Computed values

compound & symmetry & case & method & remark & result & experiment \\
\hline
KNiAu3C6N6 & P312 & neutral C vacancy, 34-atom cell & DD-r2SCANH & - & theoretical widest gap near the Fermi level 3.624 eV; theoretical gap between filled and empty levels 3.624 eV; net spin moment of the cell 6 μB; largest spin moment on one atom 1.768 μB & - \\
Mo3S3I & R-3 & - & PBEsol+DMFT & - & largest lasting moment of a d shell in the paramagnet 0.154 μB; largest instantaneous moment of a d shell 1.725 μB & - \\
(100) CrN surface & I4/m & 11.2 Å thick film & GGA-PBEsol & - & mean distance to the nearest neighbour 1.805 Å; distance between the film's outermost nuclei 9.671 Å; shortest distance between two atoms 1.787 Å & - \\
ReB2-type RuB2 & P63/mmc & (10-10) surface, 10.0 Å film & GGA-PBEsol & - & surface energy 2.55 J/m2 & - \\
HfNbCN & P3m1 & neutral C vacancy (V$_{\mathrm{C}}$) (next to 6 Nb), 32-atom simulation cell, with respect to the elemental phases & HSE & doubtful: it includes the strain energy of another functional's geometry & formation energy 1.08 eV & - \\
(110) In$_{5}$Sn$_{6}$ surface & C2/m & 10.8 Å thick film & GGA-PBEsol & - & surface energy 0.43 J/m2 & - \\
(100) BaAgSeF surface & P4/nmm & 8.6 Å thick film & r2SCAN+SOC & doubtful: it includes the strain energy of another functional's geometry & surface energy 0.62 J/m2 & - \\
AlAs & P4$_{2}$/mnm & Se atom occupying an As lattice site (Se$_{\mathrm{As}}$), 1 of 16 replaced & HSE & doubtful: it includes the strain energy of another functional's geometry & substitution energy 0.82 eV & - \\
HfTi$_{3}$C$_{2}$As$_{2}$ & P3m1 & W atom occupying a Ti lattice site (W$_{\mathrm{Ti}}$) (site 1 of 3), 1 of 12 replaced & BLYP & doubtful: it includes the strain energy of another functional's geometry & substitution energy 1.29 eV & - \\
(100) TiRhPtAu surface & I$\bar{4}$m2 & 9.9 Å thick film & r²SCAN & - & density of states within about 0.2 eV of the Fermi level 0.644 states/eV per atom & - \\
BaRhCu$_{2}$ & R3m & - & SG4 & doubtful: the average over energy may be far from the value at the Fermi level itself, and can even change the other way & density of states within about 0.4 eV of the Fermi level 0.585 states/eV per atom & - \\
ThCr2Si2-type BaRu2As2 & I4/mmm & - & GGA-PBEsol & - & volume 20.8 Å³/atom & - \\
Ti$_{2}$SnS$_{6}$ & P$\bar{3}$1m & In atom occupying a Ti lattice site (In$_{\mathrm{Ti}}$), 1 of 6 replaced & r2SCAN+D3(BJ) & - & substitution energy 3.52 eV & - \\
SrRh$_{2}$Ga$_{2}$ & I4/mmm & - & PET-OMat-S (machine-learned potential) & - & volume 19.8 Å³/atom & - \\
(0001) PdCu$_{3}$Ga$_{3}$ surface & P6$_{3}$/m & 10.4 Å thick film & OFR2 & - & density of states within about 0.2 eV of the Fermi level 0.401 states/eV per atom & - \\
(11$\bar{2}$0) Cd$_{2}$Zn$_{3}$STe$_{4}$ surface & R3m & 8.6 Å thick film & r2SCAN+rVV10 & - & electron affinity 3.60 eV & - \\
wolframite-type ZnMoO$_{4}$ & - & In atom occupying a Zn lattice site (In$_{\mathrm{Zn}}$), 1 of 4 replaced & GGA-PBEsol & - & theoretical widest gap near the Fermi level 2.249 eV; theoretical gap between filled and empty levels 0.000 eV & undoped ZnMoO4 (wolframite, P2/c): band gap 3.22 eV \\
ZrSHCl & R3m & - & GGA-PBEsol & - & hole mass (harmonic mean over directions) 0.829 m_e & - \\
MgRh2NiC & P4/mmm & Ag substituting for Rh, 1 in 12 & HSE & - & substitution energy 2.39 eV & - \\
YIr$_{3}$B$_{2}$ & P6/mmm & - & GGA-PBEsol & - & lattice constant a 5.415 Å; lattice constant c 3.125 Å & - \\
(010) PdZn$_{5}$ surface & Cmmm & 11.5 Å thick film & r2SCAN+SOC & - & work function 4.44 eV & - \\
ZrSe$_{3}$ & P2$_{1}$/m & Li atom occupying a Se lattice site (Li$_{\mathrm{Se}}$) (site 2 of 3), 1 of 24 replaced & rVV10 & - & density of states within about 0.4 eV of the Fermi level 0.129 states/eV per atom & - \\
Ga$_{2}$S$_{2}$Te & - & Bi atom occupying a Te lattice site (Bi$_{\mathrm{Te}}$) in a sheet, 1 of 12 replaced & rev-vdW-DF2 & - & work function 5.27 eV & - \\
HHgOF & P2$_{1}$2$_{1}$2$_{1}$ & N atom occupying an O lattice site (N$_{\mathrm{O}}$), 1 of 8 replaced & DFT-LDA & - & net spin moment of the cell 1 μB; largest spin moment on one atom 0.204 μB & - \\
TiRh$_{2}$Pd & P4/mmm & neutral Ti antisite on the Pd site (Ti$_{\mathrm{Pd}}$), 32-atom simulation cell, with respect to the elemental phases & PET-OMAD-S (machine-learned potential) & - & formation energy -0.66 eV & - \\
Ba$_{5}$Sn$_{2}$Bi & Fmmm & P atom occupying a Bi lattice site (P$_{\mathrm{Bi}}$), 1 of 4 replaced & GGA-PBEsol & - & substitution energy 0.59 eV & - \\
(110) TiB surface & Pnma & 6.8 Å thick film & MVS & - & theoretical band gap 0.00 eV & bulk TiB (Pnma): band gap 0 eV (a metal, no gap) \\
LaYNiCu & F$\bar{4}$3m & - & MS1 & doubtful: it includes the strain energy of another functional's geometry & formation energy -0.20 eV/atom & - \\
YBiO$_{3}$ & R3c & Si atom occupying a Bi lattice site (Si$_{\mathrm{Bi}}$), 1 of 6 replaced & GGA-PBEsol & - & net spin moment of the cell 1 μB; largest spin moment on one atom 0.291 μB & - \\
InGa$_{4}$AlAs$_{5}$N & P3 & - & r²SCAN & - & density 5.294 g/cm³; mean distance to the nearest neighbour 2.256 Å; lattice constant a 6.775 Å; lattice constant c 6.386 Å; mean distance from N to its 4 nearest neighbours 2.014 Å; mean distance from As to its 4 nearest neighbours 2.492 Å & - \\
ordered ScSe$_{0.25}$S$_{0.75}$ & Pm$\bar{3}$m & neutral Sc vacancy (V$_{\mathrm{Sc}}$) (next to 4 S and 2 Se), 32-atom simulation cell, with respect to the elemental phases & r²SCAN & doubtful & formation energy 0.49 eV & - \\
Y5Bi4S & I4/m & (001) surface, 9.2 Å film & r2SCAN+SOC & - & density of states within about 0.2 eV of the Fermi level 0.307 states/eV per atom & - \\